At the DFT-r2SCAN level, Pd$_2$HfGa (space group P6$_3$/mmc) shows a formation energy of -0.76 eV per atom.